Computed values

1. Al-terminated V2AlC (0001) with a Na (110) overlayer: r2SCAN+rVV10 work of separation 1.00 J/m², work of adhesion (at most twice the metal's surface energy) 0.526 J/m², contact angle 0 degrees, spacing 2.79 Å
2. CoSn (10-10) (P6/mmm) on an AgGaS2 (110) (I-42d) substrate: r2SCAN+rVV10 (remark: this method failed a lab check: work of separation) work of separation 1.66 J/m²